DFT results

| compound | system | functional | remark | Fermi level, counted upwards from the conduction band minimum, at which the ion takes two electrons and parts into a neutral O vacancy and a distant ion (charge +1) [eV] |
|---|---|---|---|---|
| fluorine substituting for oxygen in amorphous indium zinc oxide with In:Zn = 2:1 | O site originally coordinated by three In at 2.09, 2.22 and 2.25 Å and one Zn at 2.47 Å | r²SCAN | a learned potential made the glass; not checked against measurements; one site in one model; includes a lasting rearrangement of the glass | 0.83 |
| Cl on O's site in amorphous In-Ga oxide (In:Ga = 3:1) | at an O site originally bonded to Ga at 1.84 Å, Ga at 1.88 Å, In at 2.18 Å | HSE06 (relaxed in HSE06) | a learned potential made the glass; not checked against measurements; one site in one model | 0.65 |